- gas-phase reaction Si(OMe)3(Me-amd) → Si(OMe)3 + Me-amd, Me-amd: N,N'-dimethylacetamidinato: a collision-limit estimate on r²SCAN-D4//PBE0-D3(BJ) (remark: not checked against measurements) log₁₀ of the upper-bound high-pressure-limit rate coefficient in s⁻¹ at 200 °C -22.7, log₁₀ of the upper-bound high-pressure-limit rate coefficient in s⁻¹ at 300 °C -15.1, log₁₀ of the upper-bound high-pressure-limit rate coefficient in s⁻¹ at 400 °C -9.8
- the gas-phase reaction [Cd(OiPr)2]2 → 2 Cd(OiPr)2: a collision-limit estimate on ωB97M-V//PBE0-D3(BJ) (remark: not checked against measurements) log₁₀ of the upper-bound high-pressure-limit rate coefficient in s⁻¹ at 200 °C 1.4, log₁₀ of the upper-bound high-pressure-limit rate coefficient in s⁻¹ at 300 °C 4.6, log₁₀ of the upper-bound high-pressure-limit rate coefficient in s⁻¹ at 400 °C 6.9
- gas-phase reaction SiH3(NMe2) → SiH3 + NMe2: a collision-limit estimate on ωB97M(2)//PBE0-D3(BJ) (remark: not checked against measurements) log₁₀ of the upper-bound high-pressure-limit rate coefficient in s⁻¹ at 200 °C -23.2, log₁₀ of the upper-bound high-pressure-limit rate coefficient in s⁻¹ at 300 °C -16.0, log₁₀ of the upper-bound high-pressure-limit rate coefficient in s⁻¹ at 400 °C -10.9
- the gas-phase reaction SiH3(SiMe3) → SiH3 + SiMe3: a collision-limit estimate on ωB97M(2)//PBE0-D3(BJ) (remark: not checked against measurements) log₁₀ of the upper-bound high-pressure-limit rate coefficient in s⁻¹ at 200 °C -17.9, log₁₀ of the upper-bound high-pressure-limit rate coefficient in s⁻¹ at 300 °C -11.6, log₁₀ of the upper-bound high-pressure-limit rate coefficient in s⁻¹ at 400 °C -7.2
- gas-phase reaction GeCl3(NEtMe) → GeCl3 + NEtMe: a collision-limit estimate on CCSD(T)//PBE0-D3(BJ) (remark: not checked against measurements) log₁₀ of the upper-bound high-pressure-limit rate coefficient in s⁻¹ at 200 °C -14.8, log₁₀ of the upper-bound high-pressure-limit rate coefficient in s⁻¹ at 300 °C -8.8, log₁₀ of the upper-bound high-pressure-limit rate coefficient in s⁻¹ at 400 °C -4.5
- gas-phase reaction SeMe(vinyl) → SeMe + vinyl: a collision-limit estimate on r²SCAN-D4//PBE0-D3(BJ) (remark: not checked against measurements) log₁₀ of the upper-bound high-pressure-limit rate coefficient in s⁻¹ at 200 °C -13.6, log₁₀ of the upper-bound high-pressure-limit rate coefficient in s⁻¹ at 300 °C -8.0, log₁₀ of the upper-bound high-pressure-limit rate coefficient in s⁻¹ at 400 °C -4.1
- gas-phase reaction ZnH(NMe2) → ZnH + NMe2: a collision-limit estimate on CCSD(T)//PBE0-D3(BJ) (remark: not checked against measurements) log₁₀ of the upper-bound high-pressure-limit rate coefficient in s⁻¹ at 200 °C -16.3, log₁₀ of the upper-bound high-pressure-limit rate coefficient in s⁻¹ at 300 °C -10.3, log₁₀ of the upper-bound high-pressure-limit rate coefficient in s⁻¹ at 400 °C -6.1
- gas-phase reaction Mo(C6H6)(CO)3 → Mo(CO)3 + C6H6: a collision-limit estimate on PBE0-D3(BJ) (remark: not checked against measurements) log₁₀ of the upper-bound high-pressure-limit rate coefficient in s⁻¹ at 200 °C -8.9, log₁₀ of the upper-bound high-pressure-limit rate coefficient in s⁻¹ at 300 °C -4.1, log₁₀ of the upper-bound high-pressure-limit rate coefficient in s⁻¹ at 400 °C -0.7
- the gas-phase reaction Ir(allyl)(CO)2 → Ir(CO)2 + allyl: a collision-limit estimate on CCSD(T)//PBE0-D3(BJ) (remark: not checked against measurements; spin-orbit coupling is treated only roughly; the program warned about an electronic state) log₁₀ of the upper-bound high-pressure-limit rate coefficient in s⁻¹ at 200 °C -18.8, log₁₀ of the upper-bound high-pressure-limit rate coefficient in s⁻¹ at 300 °C -12.2, log₁₀ of the upper-bound high-pressure-limit rate coefficient in s⁻¹ at 400 °C -7.6
- gas-phase reaction ZnMe(SiCl3) → ZnMe + SiCl3: a collision-limit estimate on ωB97M-V//PBE0-D3(BJ) (remark: not checked against measurements) log₁₀ of the upper-bound high-pressure-limit rate coefficient in s⁻¹ at 200 °C -15.2, log₁₀ of the upper-bound high-pressure-limit rate coefficient in s⁻¹ at 300 °C -9.3, log₁₀ of the upper-bound high-pressure-limit rate coefficient in s⁻¹ at 400 °C -5.1
- the gas-phase reaction AsMe2F → AsMe2 + F: a collision-limit estimate on r²SCAN-D4//PBE0-D3(BJ) (remark: not checked against measurements) log₁₀ of the upper-bound high-pressure-limit rate coefficient in s⁻¹ at 200 °C -32.5, log₁₀ of the upper-bound high-pressure-limit rate coefficient in s⁻¹ at 300 °C -23.9, log₁₀ of the upper-bound high-pressure-limit rate coefficient in s⁻¹ at 400 °C -17.9
- gas-phase reaction BCl2(OiPr) → BCl(OiPr) + Cl: a collision-limit estimate on ωB97M(2)//PBE0-D3(BJ) (remark: not checked against measurements) log₁₀ of the upper-bound high-pressure-limit rate coefficient in s⁻¹ at 200 °C -38.3, log₁₀ of the upper-bound high-pressure-limit rate coefficient in s⁻¹ at 300 °C -28.6, log₁₀ of the upper-bound high-pressure-limit rate coefficient in s⁻¹ at 400 °C -21.8
- gas-phase reaction [Ba(NEtMe)2]2 → 2 Ba(NEtMe)2: a collision-limit estimate on ωB97M-V//PBE0-D3(BJ) (remark: not checked against measurements) log₁₀ of the upper-bound high-pressure-limit rate coefficient in s⁻¹ at 200 °C -3.7, log₁₀ of the upper-bound high-pressure-limit rate coefficient in s⁻¹ at 300 °C 0.5, log₁₀ of the upper-bound high-pressure-limit rate coefficient in s⁻¹ at 400 °C 3.5
- gas-phase reaction AlCl2Br → AlCl2 + Br: a collision-limit estimate on ωB97M(2)//PBE0-D3(BJ) (remark: not checked against measurements) log₁₀ of the upper-bound high-pressure-limit rate coefficient in s⁻¹ at 200 °C -28.9, log₁₀ of the upper-bound high-pressure-limit rate coefficient in s⁻¹ at 300 °C -21.0, log₁₀ of the upper-bound high-pressure-limit rate coefficient in s⁻¹ at 400 °C -15.4
- gas-phase reaction BiMe2Cl → BiMe2 + Cl: a collision-limit estimate on PBE0-D3(BJ) (remark: not checked against measurements) log₁₀ of the upper-bound high-pressure-limit rate coefficient in s⁻¹ at 200 °C -19.9, log₁₀ of the upper-bound high-pressure-limit rate coefficient in s⁻¹ at 300 °C -13.6, log₁₀ of the upper-bound high-pressure-limit rate coefficient in s⁻¹ at 400 °C -9.2
- gas-phase reaction TiCl(NMe2)3 → TiCl(NMe2)2 + NMe2: a collision-limit estimate on CCSD(T)//PBE0-D3(BJ) (remark: not checked against measurements) log₁₀ of the upper-bound high-pressure-limit rate coefficient in s⁻¹ at 200 °C -18.2, log₁₀ of the upper-bound high-pressure-limit rate coefficient in s⁻¹ at 300 °C -11.5, log₁₀ of the upper-bound high-pressure-limit rate coefficient in s⁻¹ at 400 °C -6.7
- gas-phase reaction Sb(NMe2)2 → Sb(NMe2) + NMe2: a collision-limit estimate on ωB97M-V//PBE0-D3(BJ) (remark: not checked against measurements; a ground state's spin is unsure) log₁₀ of the upper-bound high-pressure-limit rate coefficient in s⁻¹ at 200 °C -2.9, log₁₀ of the upper-bound high-pressure-limit rate coefficient in s⁻¹ at 300 °C 1.0, log₁₀ of the upper-bound high-pressure-limit rate coefficient in s⁻¹ at 400 °C 3.8
- the gas-phase reaction MgCpI → MgCp + I: a collision-limit estimate on PBE0-D3(BJ) (remark: not checked against measurements) log₁₀ of the upper-bound high-pressure-limit rate coefficient in s⁻¹ at 200 °C -20.8, log₁₀ of the upper-bound high-pressure-limit rate coefficient in s⁻¹ at 300 °C -14.3, log₁₀ of the upper-bound high-pressure-limit rate coefficient in s⁻¹ at 400 °C -9.7
- gas-phase reaction SiH3Ph → SiH3 + Ph: a collision-limit estimate on ωB97M(2)//PBE0-D3(BJ) (remark: not checked against measurements) log₁₀ of the upper-bound high-pressure-limit rate coefficient in s⁻¹ at 200 °C -26.9, log₁₀ of the upper-bound high-pressure-limit rate coefficient in s⁻¹ at 300 °C -18.9, log₁₀ of the upper-bound high-pressure-limit rate coefficient in s⁻¹ at 400 °C -13.3
- gas-phase reaction TeMe(NEtMe) → TeMe + NEtMe: a collision-limit estimate on ωB97M(2)//PBE0-D3(BJ) (remark: not checked against measurements; spin-orbit coupling is treated only roughly) log₁₀ of the upper-bound high-pressure-limit rate coefficient in s⁻¹ at 200 °C -0.7, log₁₀ of the upper-bound high-pressure-limit rate coefficient in s⁻¹ at 300 °C 2.7, log₁₀ of the upper-bound high-pressure-limit rate coefficient in s⁻¹ at 400 °C 5.1
- the gas-phase reaction NbF4(NiPr2) → NbF4 + NiPr2: a collision-limit estimate on ωB97M-V//PBE0-D3(BJ) (remark: not checked against measurements) log₁₀ of the upper-bound high-pressure-limit rate coefficient in s⁻¹ at 200 °C -12.4, log₁₀ of the upper-bound high-pressure-limit rate coefficient in s⁻¹ at 300 °C -6.8, log₁₀ of the upper-bound high-pressure-limit rate coefficient in s⁻¹ at 400 °C -2.8
- gas-phase reaction TiHCl3 → TiHCl2 + Cl: a collision-limit estimate on ωB97M(2)//PBE0-D3(BJ) (remark: not checked against measurements) log₁₀ of the upper-bound high-pressure-limit rate coefficient in s⁻¹ at 200 °C -27.8, log₁₀ of the upper-bound high-pressure-limit rate coefficient in s⁻¹ at 300 °C -19.9, log₁₀ of the upper-bound high-pressure-limit rate coefficient in s⁻¹ at 400 °C -14.4
- gas-phase reaction WF5(NEt2) → WF5 + NEt2: a collision-limit estimate on CCSD(T)//PBE0-D3(BJ) (remark: not checked against measurements) log₁₀ of the upper-bound high-pressure-limit rate coefficient in s⁻¹ at 200 °C -14.5, log₁₀ of the upper-bound high-pressure-limit rate coefficient in s⁻¹ at 300 °C -8.4, log₁₀ of the upper-bound high-pressure-limit rate coefficient in s⁻¹ at 400 °C -4.1
- gas-phase reaction TeBr2 → TeBr + Br: a collision-limit estimate on r²SCAN-D4//PBE0-D3(BJ) (remark: not checked against measurements; spin-orbit coupling is treated only roughly) log₁₀ of the upper-bound high-pressure-limit rate coefficient in s⁻¹ at 200 °C -6.8, log₁₀ of the upper-bound high-pressure-limit rate coefficient in s⁻¹ at 300 °C -2.9, log₁₀ of the upper-bound high-pressure-limit rate coefficient in s⁻¹ at 400 °C -0.1